Sr2Pt2Pd2P3 [I-4m2, tetragonal], (100) facet, 6.3 Å thin film
functional: r²SCAN
D(E) averaged from about 0.2 eV below to about 0.2 eV above E_F: 0.494 states/eV per atom

TiNbV [P4/nmm, tetragonal], (110) facet, 8.9 Å thin film
functional: HSE06
D(E) averaged from about 0.2 eV below to about 0.2 eV above E_F: 1.030 states/eV per atom

Ti2Pd2In, slab cut parallel to the (100) plane, film thickness ~11 Å, plane indexed on the ordered lattice, Pt replacing the outermost Pd atoms
functional: HSE06
remark: doubtful: the cells may be in different spin or electronic states, so their differences needn't come from the stated change
D(E) averaged from about 0.2 eV below to about 0.2 eV above E_F: 0.414 states/eV per atom

ScCr2Te4 [C2/m, monoclinic]
functional: HSE06
D(E) averaged from about 0.2 eV below to about 0.2 eV above E_F: 0.175 states/eV per atom
spin polarisation near the Fermi level: 99.99 %
maximum site-projected spin moment: 3.681 Bohr magnetons